[DFT-PBEsol] SnZrSe4, sheet: density of states within about 0.2 eV of the Fermi level = 0.201 states/eV per atom